formula; space group; case; functional; remark; result
ordered Hf0.5Zr0.5O2; Pc; O self-interstitial, spin magnetic moments of 0 and 1 μB in charge states 0 and -1, respectively; DD-r2SCAN; one charge is never the lowest (negative U); "generalized coordinate change ΔQ, charge states 0/-1 3.61 amu^½ Å; largest atom displacement on changing charge state, 0/-1 0.41 Å"
substitutional Si on an Al site with added H near the amorphous Al2O3/amorphous InGaZnO4 interface; -; 0.9 Å from interface 1 on the amorphous Al2O3 side; HISS; "one site in one model; shallow levels aren't counted; the passivant doesn't stay bonded at the defect"; stable charge q between the valence and conduction band edges of a-InGaZnO4 2 e
amorphous-phase Sc2O3; -; one N2 molecule, energetically preferred site in one glass model, centered 0.87 Å from the nearest atom of the unperturbed network, closest approach N–Sc at 2.30 Å; r2SCAN on r2SCAN+rVV10 geometries; "not checked against measurements; a learned potential made the glass; bonds of the glass change; for the intact gas, which may also react with the glass"; solution energy (relative to the free gas, negative if bound) 2.22 eV
quartz (silica); P3_221; Al-for-Si substitution next to a S-for-O substitution, charge 0, spin 1/2, about C1 symmetry, nucleus: O with 1 Si at 1.59 Å and 1 Al at 1.69 Å, 3.01 Å from the atom with the most spin; PBEsol on HSE06 geometries; -; "Fermi contact hyperfine coupling a_iso of ¹⁷O -0.24 MHz; anisotropic part b of the ¹⁷O hyperfine interaction (A∥ = a_iso + 2b) -4.77 MHz; ¹⁷O quadrupole coupling constant -3.55 MHz; local spin population from Voronoi analysis 0.029 electrons"
aqueous oxidation of the Si-Sb bond of SiH2(OH)-SbH2 (a cluster model of antimony-doped silicon) by peracetic acid; -; 3 more waters included explicitly, 1 mol dm⁻³ etchant, oxidation proceeds stepwise; r2SCAN-D4/SMD//B3LYP-D4; this method missed its lab check; "ΔG(INT) vs. separated reactants (adduct, 25 °C) 58.8 kJ/mol; Gibbs energy of the second transition state relative to the separated reactants, Sb-O forms, Si-Sb breaks, O-O breaks and 2 H transfers, 25 °C 47.5 kJ/mol"
amorphous In-Ga-Zn-O (In:Ga:Zn = 1:4:1); -; "O atom (bonded to 1 In and 2 Ga; 3.96 Å from the defect) at interstitial H (charge +1; as a hydroxyl; nearest metals Ga at 2.5 Å, Ga at 2.6 Å, Ga at 2.6 Å, Ga at 3.1 Å and Ga at 3.2 Å)"; HSE06 on r2SCAN geometries; "such values missed their lab check; a learned potential made the glass"; electric quadrupole coupling constant C_Q of the O-17 nucleus 4.62 MHz
HfSiO4; I41/amd; B on Si's site next to interstitial H, charge -1, spin 1/2, about C1 symmetry; r2SCAN on HSE06 geometries; this charge is never the stable one; "total spin population on the B atoms 0.43 electrons; total spin population on the H atoms 0.00 electrons; total spin population on the Hf atoms 0.09 electrons; total spin population on the O atoms 0.33 electrons; total spin population on the Si atoms 0.14 electrons"
H2O2/HCl oxidation of the Si-Si bond in SiH(OSiH3)(SiH3)-SiH3, a cluster model of the native oxide on silicon, in water; -; concerted oxidation pathway, 3 extra explicit waters, 1 mol L⁻¹ pre-associated etchant; PBE0-D3(BJ)/SMD//B3LYP-D4; "this method missed its lab check; the change with temperature is unreliable"; log10(k_Eyring/s⁻¹) per bond at 80 °C with 1 mol/L pre-associated etchant -4.5
HCHO on Ir(111) at an initial Cp coverage of 1.9 nm⁻²; -; supercell area of 1.61 nm²; r2SCAN+rVV10//rev-vdW-DF2; "the same calculation in rev-vdW-DF2 missed its lab check on clean surfaces; an adsorbed state may be short-lived; the layer has a lower arrangement that the search missed; the clean surface's cell may differ in width"; coverage-induced change in adsorption energy from the clean surface (positive if weaker) 0.05 eV
2H-MoTe2 (P63/mmc) with As on 6.25% of the Te sites (1.6×10²¹ cm⁻³); -; bulk layered crystal, periodic array of neutral dopants, at the undoped r2SCAN+rVV10 lattice, site symmetry 3m; r2SCAN+rVV10; not checked against measurements; "average distance from As to its nearest neighbors 2.520 Å; As off-center displacement 0.15 Å; mean nearest-neighbour distance at the substitution site in the pristine host 2.722 Å"
WCl5 adsorbed on GaN(0001), with OH on three in four of the top Ga atoms and H2O on the rest; -; coverage 0.95 per nm², reacted: split into WOCl4 (with O from the surface, unbound) and Cl (on Ga), 1 W-Cl bond opened; ωB97M-V//r2SCAN+rVV10; "not checked against measurements; the slab has an unscreened polarization field; the surface is metastable, as it has a lower form; other products may be lower"; reactive adsorption energy relative to the gas-phase molecule (negative = exothermic) -2.42 eV
Mn/Mo(211) (single adatom); -; -; transition-state theory on PBEsol with r2SCAN+rVV10's prefactor; the same calculation in r2SCAN+rVV10 missed its lab check on barriers; "adatom hop rate per path along the easy diffusion direction at 25 °C 830000 s⁻¹; adatom hop rate per path along the easy diffusion direction at 100 °C 1.7e+07 s⁻¹; adatom hop rate per path along the easy diffusion direction at 250 °C 5.3e+08 s⁻¹; adatom hop rate per path along the easy diffusion direction at 400 °C 3.6e+09 s⁻¹"
bare In0.5Ga0.5As(110) slab; -; "etch step *AsH2 + *AsH → *As + AsH3(g) (AsH3 forming from AsH2 and a neighbouring AsH; once the site has reacted with 3 HBr), cell area 1.46 nm²"; r2SCAN+rVV10; the alloy is an ordered stand-in; "As-H distance at the transition state (a bond that the reaction forms) 2.01 Å; arsenic–hydrogen separation in the transition state for the bond that breaks 1.82 Å; arsenic–gallium separation in the transition state for the bond that breaks 2.49 Å; arsenic–indium separation in the transition state for the bond that breaks 3.20 Å; lower limit of the transition-state imaginary vibrational frequency 798 cm⁻¹"
the gas-phase insertion WF6 + SiHCl → W(SiHClF)F5; -; -; transition-state theory with Eckart tunneling on PW6B95-D3(BJ)//ωB97X-D3(BJ); "the same calculation in ωB97M-V missed its lab check on rates; may be far slower at low pressure"; "common logarithm of the high-pressure limiting rate coefficient in cm³ molecule⁻¹ s⁻¹ at 100 °C -16.3; common logarithm of the high-pressure limiting rate coefficient in cm³ molecule⁻¹ s⁻¹ at 200 °C -15.7; common logarithm of the high-pressure limiting rate coefficient in cm³ molecule⁻¹ s⁻¹ at 300 °C -15.3; common logarithm of the high-pressure limiting rate coefficient in cm³ molecule⁻¹ s⁻¹ at 400 °C -15.0"
InGaZnO4 with an amorphous structure; -; O atom (of those within 4 Å) whose 1s level changes most at an O vacancy (charge +2); r2SCAN ΔSCF; "not checked against measurements; a learned potential made the glass; without the cell's charged background, about 0.2 eV higher per unit of positive charge; some sites include a lasting rearrangement of the glass"; "average O 1s chemical shift from the mean oxygen binding energy in the defect-free film (71 sites) 0.36 eV; O 1s chemical shift with respect to the average O 1s binding energy in the defect-free film, lowest of 71 sites -0.61 eV; XPS binding-energy shift of O 1s from the oxygen average in the defect-free film (highest value among 71 sites) 1.25 eV; site-averaged oxygen 1s core-electron binding energy shift (ΔCEBE) for the 5 sites bonded to 2 indium and 1 gallium atoms, relative to the oxygen mean in the defect-free film 0.13 eV"
tungsten; Pm-3n; solute Pd atoms; optB86b-vdW on r2SCAN geometries; the same calculation in r2SCAN missed its lab check on differences between solutes; activation energy for vacancy-mediated diffusion at equilibrium, referenced to the most stable site 6.43 eV
o-phase Hf0.5Zr0.5O2(100) on an amorphous SiO2 layer; -; "Zr atom (bonded to 1 H at 2.05 Å and 6 O at 2.05 to 2.42 Å; bonded to the added H; 1.4 Å into the orthorhombic Hf0.5Zr0.5O2 from the interface) at an O vacancy with added H (charge +1; 0.4 Å into the orthorhombic Hf0.5Zr0.5O2 from the interface) in a stack"; r2SCAN ΔSCF on HSE06 geometries; "atoms' shifts narrowly missed their lab check; one small model of the interface; the alloy is an ordered stand-in; includes a wider rearrangement of the stack"; E_B(Zr 3d, with defect) − E_B(Zr 3d, same atom without defect) 0.29 eV
amorphous In-Ga-Zn oxide (In:Ga:Zn = 2:1:1); -; O atom (neighbours Ga at 1.92 Å (which has 4 O), In at 2.11 Å (5 O), In at 2.17 Å (5 O), In at 2.27 Å (6 O)), defect-free, quenched sample 5, 1 eV broadening, energy scale calibrated to ZnO's measured peak; r2SCAN with half a core hole; "such values missed their lab check; a learned potential made the glass"; "E_onset (O K-edge, σ = 0.25 Mb) 531.90 eV; spectral centroid E_c of the oxygen K-edge absorption in the range 528 to 548 eV 538.62 eV; location of the 1st of 3 maxima in the O K-edge absorption cross-section 533.8 eV; O K-edge photoabsorption peak location (no. 2 of 3) 538.2 eV; E_peak (O K-edge absorption, peak 3 of 3) 545.1 eV"
molybdenum mononitride; Pnma; interstitial Cr diffusion, cell edges ordered b < c < a; DFT-r2SCAN; -; "q_Bader(Cr) at the transition state 0.90 e; Cr magnetic moment at the saddle point 0 μB; relaxation volume at the saddle point 17.8 Å³; nearest chromium-nitrogen distance at the transition state 1.86 Å; nearest chromium-molybdenum distance at the transition state 1.94 Å"
Al(N(CH3)2)3 adsorbed on Al-terminated RuAl(100) precovered with 5.0 Cl per nm²; -; 1.61 nm² cell; rev-vdW-DF2; -; "d_min(N–Al), adsorbate N to surface Al 2.04 Å; longest Al–N bond in the adsorbed species 1.96 Å; longest C–N bond in the adsorbed species 1.50 Å"
the reaction CH3CH2CH2CH2* → CH3CH2CH2CH* + H* on Al-terminated Ni2Al3(10-11); -; -; rev-vdW-DF2; -; "d_TS(C-H), breaking bond 1.69 Å; ν‡ (magnitude of the imaginary frequency, fixed slab) 1205 cm⁻¹; net Bader charge of the adsorbate at the transition state -1.52 e; ZPE(TS) − ZPE(reactant state) -0.16 eV"
RhAl; Pm-3m; Sn migration by the vacancy mechanism, on Al's site, paired with a vacancy of Al, rich limits set by the pure elements or spontaneous vacancies, ignoring other compounds; DFT-r2SCAN; "this method missed its lab check; diffusion in real samples may be far faster"; "E_a for diffusion, equilibrium c_v, Rh-rich 1.93 eV; E_a for diffusion, equilibrium c_v, Al-rich 3.71 eV"
indium arsenide; -; Sn-for-In substitution, q = +1; r2SCAN + T-matrix; "not checked against measurements; the defect's scattering is probably a little low; a charged defect's resonance can depend on the cell's size; the host's gap nearly or wholly closes in this functional"; frequency of the lowest phonon-scattering resonance, sharp or broad, determined from scattering phase shifts 2.3 THz
hydroxylated anatase TiO2(001), with 4.7 terminal OH per nm²; -; "O atom (in CHO2; bonded to C, and to Ti of the surface; one of 2 alike) of the adsorbed product of the step OH* + HCOOH → O2CH* + H2O, coverage 0.78 per nm²"; r2SCAN ΔSCF on r2SCAN+rVV10 geometries; "the real surface's full reconstruction is left out; the product may have lower forms"; "O 1s binding energy (referenced to the vacuum level of the adsorbate-free surface, calibrated to one measured line) 538.10 eV; O 1s core-level shift with respect to the substrate line 2.44 eV; O 1s CLS in the initial-state approximation, relative to the substrate peak 0.87 eV; final-state (screening) contribution to the O 1s binding energy shift from the substrate line 1.57 eV"
the reaction Al(N(CH3)2)2Cl* → Al(N(CH3)2)Cl* + N(CH3)2* on Al/Cu-terminated η2-CuAl(001) (axes b < c < a); -; -; harmonic transition-state theory on optB88-vdW//rev-vdW-DF2; "the same calculation in rev-vdW-DF2 missed its lab check on barriers; the barrier may be too low, as DFT didn't follow the whole path"; "log10 k_fwd (s⁻¹) at 200 °C 1.9; log10 k_fwd (s⁻¹) at 300 °C 4.0; log10 k_fwd (s⁻¹) at 400 °C 5.4; log10 of the reverse rate constant in s⁻¹ at 300 °C, per site at unit coverages 6.6; base-10 logarithm of the reactive sticking coefficient at 300 °C 0.0"
scission of surface-bound CHCC into surface-bound CHC and a carbon adatom on the Hf/N termination of HfN(100); -; -; harmonic transition-state theory on optB88-vdW//rev-vdW-DF2; "the same calculation in rev-vdW-DF2 missed its lab check on barriers; the barrier may be too low, as DFT didn't follow the whole path; a much lower path may exist"; "log10 k_fwd (s⁻¹) at 200 °C -8.3; log10 k_fwd (s⁻¹) at 300 °C -4.7; log10 k_fwd (s⁻¹) at 400 °C -2.1; log10 of the reverse rate constant in s⁻¹ at 300 °C, per site at unit coverages 4.6"
TaF5* → TaF4* + F* on the Al-terminated Al3Ta(110) surface with 7.2 CH3/nm² preadsorbed; -; supercell area of 1.4 nm²; harmonic transition-state theory on r2SCAN+rVV10//rev-vdW-DF2; "the same calculation in rev-vdW-DF2 missed its lab check on clean surfaces' barriers; an adsorbed state may be short-lived; the layer has a lower arrangement that the search missed; the saddle has no imaginary mode on a rigid slab; the layer rearranges into a lower form than its reference; may be too fast, as any rise to the separated fragments isn't counted"; "log10 k_fwd (s⁻¹) at 200 °C 9.9; log10 k_fwd (s⁻¹) at 300 °C 10.4; log10 k_fwd (s⁻¹) at 400 °C 10.8"
Al1 Pt1; P2_13; freestanding (100) thin film (t = 3.9 nm), 32 atomic layers, both surfaces Al/Pt-terminated and cut 0.92 Å above the next Al/Pt plane, T = 300 K, transport along the lower-conductivity in-plane <100> direction; DFT-r2SCAN; not checked against measurements; "ballistic conductance per unit width G/W 7.99 G₀/nm; ballistic conductance normalised to cross-sectional area 0.159 ×10¹⁵ S/m²; ratio of ballistic conductance per cross-sectional area to that of the bulk 0.784; conductivity relative to bulk at the same constant relaxation time 0.766"
monoclinic HfO2; P21/c; Nb on Hf's site next to interstitial H, net spin 1 μB at charge -1 and 2 μB at charge -2, in a metastable form at charge -1; DFT-HSE06; the pair isn't bound at some charges; "generalized coordinate change ΔQ, charge states -1/-2 1.62 amu^½ Å; largest atom displacement on changing charge state, -1/-2 0.13 Å"
additional Ni atom in BPSG containing three B and two P atoms for every 14 Si atoms; -; in charge state 0, mean value across supercells; DFT-r2SCAN; the glass is a bond-switching model; "Bader charge of Ni at the start of migration 0.80 e; total spin magnetic moment at the initial NEB endpoint 1 μB; nearest-neighbor distance of Ni in the initial state of migration 1.83 Å; lattice strain energy of the amorphous network before the migration jump 3.95 eV"
clean (110)-oriented AlAs; -; band of the symmetric C-H stretch of CH3 bonded to C (3 modes per cell) at the reacting site after the step AsH2C(CH3)3(g) → AsHC(CH3)3* + H* (at two bonded surface atoms (bare Al and bare As)), 1.4 nm² surface cell; r2SCAN+rVV10; "not checked against measurements; the product may have lower forms"; infrared band strength per cell for out-of-plane polarisation 50 km/mol
(010)-oriented β-Ga2O3 with a hydroxylated surface, 5.8 terminal and 5.8 bridge-bonded OH per nm²; -; "reaction O-Sn(tBu)(NMe2)2* + H2O → O-Sn(tBu)(NMe2)(OH)* + HNMe2 (co-reactant's ligand exchange; following O-H* + Sn(tBu)(NMe2)3 → O-Sn(tBu)(NMe2)2* + HNMe2; the grafted Sn is bonded to one O and one OH of the surface), 1.37 nm² supercell"; ωB97M-V//r2SCAN+rVV10; not checked against measurements; "adsorption energy before reaction (negative if bound) -0.77 eV; reaction energy ΔE, separated reactants → separated products 0.25 eV; ΔE_rxn from the separated reactants to the separated products, at the most favourable site found -0.46 eV; product-complex energy relative to the separated reactants (products adsorbed, not yet desorbed) -0.08 eV; energy of desorption of the gaseous product 0.33 eV"